First-principles data

Task: estimate the r2SCAN+rVV10 result for Cs5PtO2Se in No. 123.
Answer: Cs 5p PDOS per atom integrated over occupied states 5.9, DOS-weighted average of E − E_VBM over occupied Cs 5p states -9.91 eV, Pt 5d PDOS per atom integrated over occupied states 8.6, DOS-weighted average of E − E_VBM over occupied Pt 5d states -2.83 eV, O 2p PDOS per atom integrated over occupied states 5.2 and DOS-weighted average of E − E_VBM over occupied O 2p states -3.47 eV

Task: estimate the r²SCAN result for MgAg2Au2 in No. 12.
Answer: Ag 4d PDOS per atom integrated over occupied states 9.9, band center ε_4d − EF of occupied Ag states -4.92 eV, Au 5d PDOS per atom integrated over occupied states 9.8 and band center ε_5d − EF of occupied Au states -4.61 eV